DFT results

Calculations on gaseous Pd(NH2)(acac) (name: (acetylacetonato)(amido)palladium) with ωB97M-V//ωB97X-D3(BJ) yield a Pd 4d share of the extra electron's orbital in the relaxed anion of 43 %, a N 2p share of the extra electron's orbital in the relaxed anion of 36 %, a O 2p share of the extra electron's orbital in the relaxed anion of 8 %, a Pd 5s share of the extra electron's orbital in the relaxed anion of 4 %, a share of the extra electron's orbital in the relaxed anion that lies outside the free atoms' occupied shells of 6 % and a root-mean-square radius of the extra electron's orbital in the relaxed anion of 1.8 Å.